First-principles data

crystal; space group; case; functional; remark; log10 of the bromine solubility (atoms per host atom) at 100 °C; log10 of the bromine solubility (atoms per host atom) at 400 °C; log10 of the bromine solubility (atoms per host atom) at 800 °C
copper dialuminide (CuAl2); I4/mcm; bromine interstitial (Br_i), under 1 bar of Br2, if no compound forms; r2SCAN+rVV10 on rescaled r2SCAN geometries; "not checked against measurements; the small cell strains the interstitial, raising its energy"; -38.3; -23.5; -16.6
iridium (Ir); Fm-3m; bound vacancy–bromine pair, vacancies in equilibrium, under 1 bar each of HBr and H2, if no compound forms; r2SCAN+rVV10 on rescaled r2SCAN geometries; not checked against measurements; -74.6; -43.0; -28.3
W; Im-3m; Br trapped at a vacancy, vacancies in equilibrium, under 1 bar of Br2, if no compound forms; r2SCAN+rVV10 on rescaled r2SCAN geometries; not checked against measurements; -68.3; -39.5; -26.1
nickel monoaluminide (NiAl); Pm-3m; bromine interstitial (Br_i), under 1 bar each of HBr and H2, if no compound forms; r2SCAN; "not checked against measurements; the small cell strains the interstitial, raising its energy"; -118.2; -67.6; -44.1